DFT results

Within r²SCAN, ZnIr2S4 (Fd-3m) (at 600 K) is found to have a median mean free path of heat carriers of 87 nm, a median speed of heat-carrying phonons of 2.7 km s⁻¹ and a τ_median of heat-conducting phonons of 32 ps.
Within r²SCAN+rVV10, TaSe3 (tantalum selenide) (P21/m) (T = 600 K) is found to have a median mean free path of heat carriers of 28 nm, a median speed of heat-carrying phonons of 1.8 km s⁻¹ and a τ_median of heat-conducting phonons of 15 ps.
NiZr2S4 (Cm) (at 600 K) was studied in r²SCAN, where its median mean free path of heat carriers equals 47 nm, its median speed of heat-carrying phonons equals 3.0 km s⁻¹ and its τ_median of heat-conducting phonons equals 14 ps.
Within r²SCAN, CdGeO3 perovskite (T = 300 K) is found to have a median mean free path of heat carriers of 64 nm, a median speed of heat-carrying phonons of 3.3 km s⁻¹ and a τ_median of heat-conducting phonons of 14 ps.
Within r²SCAN, Sc2WO6 (scandium tungsten oxide) (P321) (T = 300 K) is found to have a median mean free path of heat carriers of 66 nm, a median speed of heat-carrying phonons of 3.0 km s⁻¹ and a τ_median of heat-conducting phonons of 15 ps.
Fe2Ge3O8 (C2/m) (T = 300 K) was studied in r²SCAN+U, where its median mean free path of heat carriers equals 84 nm, its median speed of heat-carrying phonons equals 3.9 km s⁻¹ and its τ_median of heat-conducting phonons equals 17 ps.
CaIrO3-type GeMgO3 (T = 300 K) was studied in r²SCAN, where its median mean free path of heat carriers equals 5.2 nm, its median speed of heat-carrying phonons equals 4.3 km s⁻¹ and its τ_median of heat-conducting phonons equals 1.1 ps.
YF3 (yttrium fluoride) (P63/m) (T = 300 K) was studied in r²SCAN, where its median mean free path of heat carriers equals 21 nm, its median speed of heat-carrying phonons equals 3.0 km s⁻¹ and its τ_median of heat-conducting phonons equals 6.7 ps.
Within r²SCAN+rVV10, K2PdP2 (Cmcm) (at 300 K) is found to have a median mean free path of heat carriers of 11 nm, a median speed of heat-carrying phonons of 2.1 km s⁻¹ and a τ_median of heat-conducting phonons of 5.3 ps.
CrMo2Se4S2 (Pc) (at 300 K) was studied in r²SCAN+rVV10, where its median mean free path of heat carriers equals 130 nm, its median speed of heat-carrying phonons equals 3.0 km s⁻¹ and its τ_median of heat-conducting phonons equals 30 ps.
FeB-type BMn (Pnma) (T = 300 K) was studied in r²SCAN, where its median mean free path of heat carriers equals 150 nm, its median speed of heat-carrying phonons equals 4.7 km s⁻¹ and its τ_median of heat-conducting phonons equals 30 ps.
Within r²SCAN+rVV10, In2Se3 (Cc) (at 300 K) is found to have a median mean free path of heat carriers of 47 nm, a median speed of heat-carrying phonons of 1.5 km s⁻¹ and a τ_median of heat-conducting phonons of 27 ps.
LaZn3N3 (P63/mmc) (at 300 K) was studied in r²SCAN, where its median mean free path of heat carriers equals 8.0 nm, its median speed of heat-carrying phonons equals 2.7 km s⁻¹ and its τ_median of heat-conducting phonons equals 3.2 ps.
EuTaO4 (C2/c) (at 600 K) was studied in r²SCAN, where its median mean free path of heat carriers equals 9.0 nm, its median speed of heat-carrying phonons equals 2.6 km s⁻¹ and its τ_median of heat-conducting phonons equals 3.2 ps.
Within r²SCAN+U, HfVO4 (hafnium vanadium oxide) (P2/c) (T = 600 K) is found to have a median mean free path of heat carriers of 15 nm, a median speed of heat-carrying phonons of 3.3 km s⁻¹ and a τ_median of heat-conducting phonons of 4.2 ps.
Within r²SCAN, Dy3NiGaSe7 (P63) (at 300 K) is found to have a median mean free path of heat carriers of 23 nm, a median speed of heat-carrying phonons of 1.9 km s⁻¹ and a τ_median of heat-conducting phonons of 12 ps.